## compacted SiO2 glass, one CO molecule, diffusion bottleneck of a single cell, in an Si9O9 ring, centered 2.03 Å from the closest atom of the guest-free glass, closest contact d(C–O) = 2.32 Å
PBE0-D3(BJ) on r2SCAN+rVV10 geometries results
remark: not checked against measurements; the glass is a bond-switching model
energy barrier for permeation from the gas phase to the highest saddle point on the most favourable path through the glass: 1.18 eV
diffusion energy barrier ΔE_diff (top of the easiest pathway through the glass, with the lowest-energy site as zero): 1.48 eV